Within r2SCAN+D4, hexagonal tungsten(IV) oxide in P6₃/mmc (temperature: 300) is found to have a lattice thermal conductivity along c at 300 K by the Boltzmann equation in r2SCAN of 2.68 W/(m K) and a rise in the lattice thermal conductivity in r2SCAN with dispersion forces at 300 K with one isotope of each element of 6.6 %.
Within HSE06 with spin-orbit coupling, orthorhombic CuAsSe₂ in Pnma is found to have an excess of the least direct gap over the band gap by HSE06 with spin-orbit coupling of 0.01 eV and a narrowing of HSE06's band gap by spin-orbit coupling of 0.04 eV.
Within r²SCAN, monoclinic CaLaVMoO₆ in P2₁ is found to have a formation energy of -2.94 eV/atom.
ilmenite cadmium metastannate in R-3 was studied in HSE06+D3, where its magnetic moment equals 0.00 μB/atom.
Within r²SCAN, hexagonal Rh₆Sn₅Bi in P-6 is found to have a resistivity at 300 K of 11.8 μΩ cm.
a (211)-oriented orthorhombic CsRbZn₂MnTe₄ surface in Ima2 was studied in r2SCAN+rVV10, where its surface energy equals 0.36 J/m2.
a (010)-oriented monoclinic RbTlGa₂Te₃ surface in P2/m was studied in r2SCAN+rVV10, where its surface energy equals 0.34 J/m2.
Within r²SCAN, hexagonal Ti₂Mo₃CrC₆ in P-6m2 is found to have a magnetic moment of 0.00 μB/atom.
Within r²SCAN, Mo4N2H in I-4m2 is found to have a formation energy of -0.24 eV/atom.
Within r²SCAN, a (010)-oriented orthorhombic TiRu₃O₈ surface in Immm is found to have a surface energy of 1.00 J/m2.
orthorhombic LiGaWMo₂O₈ in Cmc2₁ was studied in HSE06, where its volume equals 10.7 Å³/atom.
orthorhombic LaNiSn₂ in Cmcm was studied in r²SCAN, where its density equals 7.67 g/cm³, its energy above competing phases equals -25 meV/atom, its cohesive energy equals 4.47 eV/atom and its states at Fermi level equals 0.46 per eV per atom.